DFT results

According to DFT-r2SCAN, the (100) surface of Zr2Ga [I4/mcm] (ending in half a plane of Ga over Zr) has a Ga surface-atom displacement along the outward normal, referenced to the slab center of -0.06 Å.
According to r2SCAN+rVV10, the (110) facet of CdTe (CdTe termination above CdTe) has a Cd surface-atom displacement along the outward normal, referenced to the slab center of -0.61 Å and a Te surface-atom displacement along the outward normal, referenced to the slab center of 0.22 Å.
According to r2SCAN+U, the (001) facet of farringtonite-type MgCo2(PO4)2 (a half layer of Mg termination above O) has a Mg surface-atom displacement along the outward normal, referenced to the slab center of -1.25 Å.
At the r2SCAN+rVV10 level, the (010) facet of SiSeS [Ima2] (Se termination above S) shows a Se surface-atom displacement along the outward normal, referenced to the slab center of 0.11 Å.
According to DFT-r2SCAN, the (100) facet of Sc4Pd3Cu [P4/mmm] (a half layer of Sc termination above Pd3Cu) has a Sc surface-atom displacement along the outward normal, referenced to the slab center of -0.20 Å.
At the DFT-r2SCAN level, the (103) facet of Lu2MoO6 [I-42m] (O termination above O and Lu) shows an O surface-atom displacement along the outward normal, referenced to the slab center of 0.06 Å.
According to r2SCAN+U, the (11-1) facet of Mn2O(BO3) [P2_1/c] (O termination above OB) has an O surface-atom displacement along the outward normal, referenced to the slab center of -0.06 Å.
According to DFT-r2SCAN, the (010) facet of SiO2 [Ibam] (O termination above Si) has an O surface-atom displacement along the outward normal, referenced to the slab center of -0.31 Å.